Within RPBE, the •Ga≡N3 defect near the SiO2/GaN(1-100) interface (0.7 Å into the GaN from interface 2, total charge 0, reaction: Ga• + HF → Ga-F + H) (remark: one path at one site in one model; an end point may not be fully relaxed; not checked against measurements) is found to have an IS energy referenced to the separated reactants, neutral dangling bond and gas-phase HF of 0.39 eV, an energy of the final state with respect to the neutral dangling bond plus free HF of 1.58 eV and a reaction energy from isolated reactants to isolated products of 1.29 eV.